DFT results

HISS run on Cl on O's site in amorphous InGaZnO4 (cooled at 270 K/ps), at an O site originally bonded to Ga at 1.83 Å, Zn at 2.02 Å, In at 2.14 Å, In at 2.21 Å (remark: a learned potential made the glass; not checked against measurements; one site in one model) finished: reaction energy of filling the O vacancy (negative if favourable) (from ½Cl2, charge 0 when empty and +1 when filled, Fermi level at the conduction band minimum) = -0.84 eV, reaction energy of filling the O vacancy (negative if favourable) (from ½Cl2, charge +2 when empty and +1 when filled, Fermi level at the conduction band minimum) = -1.97 eV